At the BEEF-vdW on rev-vdW-DF2 geometries level, an ordered monolayer of the sulfonic acid C18H38O3S (R-SO3H → RSO3* + ½ H2, R = octadecyl) on clean RuAl(110) (3.99 molecules per square nanometre, with 1 in the computational cell) (remark: this kind of calculation missed its lab check; r2SCAN+rVV10's magnetism here may be an artefact; such changes were mostly too negative) shows a change in work function on coating of 0.35 eV.

According to r2SCAN+rVV10 on rev-vdW-DF2 geometries, an ordered monolayer of the alcohol C10H5F17O (R-OH → RO* + ½ H2, R = 1H,1H,2H,2H-perfluorodecyl) on bare (111)-oriented rhodium surface (3.22 molecules per square nanometre, with 2 in the computational cell) (remark: this kind of calculation missed its lab check; such changes were mostly too negative) has a change in work function on coating of -0.03 eV.

According to rev-vdW-DF2, an ordered monolayer of the carboxylic acid C12H25NO2 (R-COOH → RCOO* + ½ H2, R = 11-aminoundecyl) on bare (100)-oriented copper surface (4.51 molecules per square nanometre, with 2 in the computational cell) (remark: this kind of calculation missed its lab check; such changes were mostly too negative) has a change in work function on coating of -1.57 eV.

According to r2SCAN+rVV10 on rev-vdW-DF2 geometries, an ordered monolayer of the carboxylic acid C7HF5O2 (R-COOH → RCOO* + ½ H2, R = pentafluorophenyl) on bare Au(111) (3.43 molecules per nm², 2 per cell) (remark: this kind of calculation missed its lab check; such changes were mostly too negative; without the herringbone reconstruction) has a change in work function on coating of 0.92 eV.

According to r2SCAN+rVV10 on rev-vdW-DF2 geometries, an ordered monolayer of the phosphonic acid C18H39O3P (R-PO(OH)2 → RPO3* + H2, R = octadecyl) on bare (111)-oriented aluminum surface (4.84 molecules per square nanometre, with 1 in the computational cell) (remark: this kind of calculation missed its lab check; such changes were mostly too negative; a thicker slab binds a little more weakly; the molecules pull a cation off the surface, and may etch it) has a change in work function on coating of -1.88 eV.

At the optB88-vdW on rev-vdW-DF2 geometries level, an ordered monolayer of the carboxylic acid C9H18O2 (R-COOH → RCOO* + H*, R = octyl, H* on a surface anion) on clean RuO2(110) (3.4 molecules per square nanometre, with 2 in the computational cell) (remark: this kind of calculation missed its lab check; r2SCAN+rVV10's magnetism here may be an artefact; such changes were mostly too negative; noisy by about 0.05 eV; without spin, though the layer may be magnetic) shows a change in work function on coating of -0.83 eV.

At the r2SCAN+rVV10 on rev-vdW-DF2 geometries level, an ordered monolayer of the amine C4H11N (R-NH2 → RNH2*, R = butyl) on bare rutile GeO2(110) (2.8 molecules per nm², 1 per cell) (remark: this kind of calculation missed its lab check; sensitive to the slab's thickness; such changes were mostly too negative) shows a change in work function on coating (the step in the vacuum level, with no band bending) of -2.87 eV.

At the optB88-vdW on rev-vdW-DF2 geometries level, an ordered monolayer of the sulfonic acid C6H6O3S (R-SO3H → RSO3* + H*, R = phenyl, H* on a surface anion) on bare tetragonal SrTiO3(001), SrO-ended (3.3 molecules per nm², 1 per cell) (remark: this kind of calculation missed its lab check; such changes were mostly too negative) shows a change in work function on coating (the step in the vacuum level, with no band bending) of 0.92 eV.

According to rev-vdW-DF2, an ordered monolayer of the thiol C6HF5S (R-SH → RS* + H*, R = pentafluorophenyl, H* on a surface anion) on clean AlN(10-10) (4.32 molecules per square nanometre, with 2 in the computational cell) (remark: this kind of calculation missed its lab check; such changes were mostly too negative) has a change in work function on coating (the step in the vacuum level, with no band bending) of 1.02 eV.

According to optB88-vdW on rev-vdW-DF2 geometries, an ordered monolayer of the phosphonic acid C12H27O3P (R-PO(OH)2 → RPO3H* + H*, R = dodecyl, H* on a surface anion) on adsorbate-free rutile-type SnO2(110) (4.66 molecules per square nanometre, with 2 in the computational cell) (remark: this kind of calculation missed its lab check; sensitive to the slab's thickness; such changes were mostly too negative; not every molecule is bonded to the surface) has a change in work function on coating (the step in the vacuum level, with no band bending) of -2.09 eV.

According to rev-vdW-DF2, an ordered monolayer of the alkyne C10H18 (R-C≡CH → RCC* + ½ H2, R = octyl) on bare (110)-oriented tantalum surface (3.72 molecules per square nanometre, with 2 in the computational cell) (remark: this kind of calculation missed its lab check; such changes were mostly too negative) has a change in work function on coating of -1.01 eV.

At the optB88-vdW on rev-vdW-DF2 geometries level, an ordered monolayer of the thiol C4H10S (R-SH → RS* + ½ H2, R = butyl) on bare (10-10)-oriented ruthenium surface (4.36 molecules per square nanometre, with 1 in the computational cell) (remark: this kind of calculation missed its lab check; such changes were mostly too negative; noisy by about 0.05 eV) shows a change in work function on coating of -1.07 eV.